DFT results

When C20H10Cl2N2O2 (space group P-1) is calculated with r2SCAN+rVV10, the mean Bader basin volume (C) is 9.2 Å³, the mean Bader basin volume (H) is 5.2 Å³, the mean Bader basin volume (O) is 15.9 Å³, the mean Bader basin volume (N) is 12.8 Å³ and the mean Bader basin volume (Cl) is 30.1 Å³.
We ran r²SCAN on Cd1 F4 K1 Rb1 (space group #107) and found that its mean Bader basin volume (Rb) is 26.1 Å³, its mean Bader basin volume (K) is 21.1 Å³, its mean Bader basin volume (Cd) is 13.5 Å³ and its mean Bader basin volume (F) is 16.9 Å³.